formula & space group & system & measured & theory & remark & result \\
\hline
ordered Sc$_{0.8}$Al$_{0.2}$N & No. 87 & - & - & r2SCAN meta-GGA & - & lattice constant a 6.988 Å; lattice constant c 4.461 Å; density 4.220 g/cm³; mean distance to the nearest neighbour 2.162 Å \\
CoCu3Sn4 & P-3m1 & - & - & r2SCAN+rVV10 & - & energy of formation 0.01 eV/atom \\
AlIrZrBe & No. 216 & - & - & HSEsol & - & volume 14.6 Å³/atom \\
Al2SSeTe & P1, #1 & ordered P1 structure with 62% unlike-atom pairs & - & r2SCAN meta-GGA & - & energy of formation -0.90 eV/atom \\
In$_{2}$CoFe$_{4}$ & No. 166 & under uniaxial strain of +0.75% in the [0001] direction & - & PBEsol+DMFT & - & largest lasting moment of a d shell in the paramagnet 2.163 μB; largest instantaneous moment of a d shell 2.520 μB \\
anatase TiO$_{2}$ & - & +1.5% shear deformation between [001] and [110] & unstrained TiO2 (anatase, I41/amd): electron mass 1 m_e (smallest effective mass, slightly oxygen-deficient) & HSE06 hybrid DFT & - & mean electron mass 0.61 m_e \\
Sn3Hg3Se5Te & P4mm & - & - & GGA-PBEsol & - & energy of formation -0.27 eV/atom \\
PtSrF$_{6}$ & No. 225 & +4.5% biaxial strain parallel to (001) & - & r2SCAN meta-GGA & doubtful & hole mass (harmonic mean over directions) 7.756 m_e \\
ordered Nb$_{0.8}$Ta$_{0.2}$C & No. 87 & - & - & PET-OMAD-S (machine-learned potential) & - & bulk modulus 276 GPa \\
VHfS$_{3}$Se & No. 6 & - & - & BEEF-vdW & - & calculated band gap 0.00 eV \\
Cr$_{2}$CdGeO$_{6}$ & No. 146 & - & - & SevenNet-0 (machine-learned potential) & - & volume 10.9 Å³/atom \\
Ag2Al2S2TeSe & P1 & P1 order with 50% unlike pairs & - & DFT-LDA & doubtful: it includes the strain energy of another functional's geometry & energy relative to the P1 order with 67% unlike pairs 147.9 meV/atom \\